Pb7S2Se5 (space group C2/m, monoclinic), neutral vacant lead site (site 1 of 4), 42-atom cell, from the pure elements | DFT (PBEsol) | E_f 2.14 eV
Sc5In2GaN8 (space group Cm), neutral In-on-Sc antisite (site 3 of 5), 32-atom cell, from the pure elements | r²SCAN+D3(BJ) (remark: doubtful: it includes the strain energy of another functional's geometry) | E_f 4.67 eV
PbGe2Br6 (space group R-3m, rhombohedral), neutral vacant germanium site, 36-atom cell, from the pure elements | DFT-LDA (remark: doubtful: it includes the strain energy of another functional's geometry) | E_f 2.82 eV
La2Ru2Al (space group Immm, orthorhombic), neutral vacant aluminum site, 35-atom cell, from the pure elements | HSE06 hybrid DFT (remark: doubtful: it includes the strain energy of another functional's geometry) | E_f 2.73 eV
Al4PAsSb2 (space group I-4), neutral Al vacancy, 40-atom cell, from the pure elements | MACE-MPA-0 (machine-learned potential) | E_f 2.06 eV
MgZr3O (space group Pm-3m, cubic), neutral zirconium on the magnesium site, 35-atom cell, from the pure elements | LAK (remark: doubtful: it includes the strain energy of another functional's geometry) | E_f -0.42 eV
PtPd (space group P-6m2), neutral Pt vacancy, 36-atom cell, Pt-rich | PET-OMAD-S (machine-learned potential) | E_f 1.56 eV
RbBe4As3 (space group P4/mmm, tetragonal), neutral vacant arsenic site (4-fold site), 32-atom cell, from the pure elements | DFT (PBEsol) | E_f 3.39 eV
Rb2GeAs2 (space group Ibam, orthorhombic), neutral rubidium interstitial, 30-atom cell, from the pure elements | r²SCAN+D3(BJ) (remark: doubtful: it includes the strain energy of another functional's geometry) | E_f 0.81 eV
Sr3Zn3Al (space group P-1, triclinic), neutral zinc on the strontium site (7-fold site), 28-atom cell, from the pure elements | PET-OMat-S (machine-learned potential) | E_f 0.76 eV
TaNb4VC3 (space group P3m1, trigonal), neutral tantalum interstitial, 36-atom cell, from the pure elements | r²SCAN+SOC (remark: doubtful: it includes the strain energy of another functional's geometry) | E_f 7.63 eV
Ta2W2SSe7 (space group P3m1, trigonal), neutral vacant tantalum site (site 2 of 2), 48-atom cell, from the pure elements | vdW-DF3-opt2 (remark: doubtful: it includes the strain energy of another functional's geometry) | E_f 3.67 eV
In2Ga2N3As (space group Cm, monoclinic), neutral fluorine interstitial, 32-atom cell, from the pure elements | HSE06 hybrid DFT (remark: doubtful: it includes the strain energy of another functional's geometry) | E_f -3.11 eV
GaAl5N4P2 (space group P3m1, trigonal), neutral aluminum on the phosphorus site (next to 4 Al), 36-atom cell, from the pure elements | AM05 (remark: doubtful: it includes the strain energy of another functional's geometry) | E_f 2.13 eV
Hf3TiIr12 (space group P4/mmm, tetragonal), neutral vacant iridium site (site 1 of 5), 32-atom cell, from the pure elements | TM (remark: doubtful: it includes the strain energy of another functional's geometry) | E_f 3.50 eV
Ca2Pt3AgGe4 (space group P-4m2, tetragonal), neutral platinum on the germanium site (site 1 of 3), 30-atom cell, from the pure elements | DFT (PBEsol) | E_f 0.65 eV